Simulation summary

formula; system; method; remark; result
hydroxylated bixbyite In2O3(111) surface with 3.4 bridging OH groups per nm²; "O atom (in HO2; bonded to H and O, and to In of the surface) of the adsorbed product of the step OH* + H2O2 → OOH* + H2O, surface concentration Γ = 0.56 nm⁻²"; r2SCAN ΔSCF on r2SCAN+rVV10 geometries; "not checked against measurements; the product may have lower forms; less sure, as electrons probably drifted into a level that the hole pulls down"; "O 1s core-level shift (CLS) referenced to the O with H and O as bonded neighbors in isolated gas-phase H2O2 -2.65 eV; final-state term of the O 1s core-level binding energy shift relative to the free H2O2 molecule, O bonded to H and O -2.76 eV"
gaseous SeH(hmds); name: (bis(trimethylsilyl)amido)hydridoselenium; PBE0-D3(BJ)//ωB97X-D3(BJ); not checked against measurements; "vertical ionization potential 8.37 eV; adiabatic ionization potential 7.18 eV; AEA 0.85 eV; anion vertical detachment energy 2.66 eV"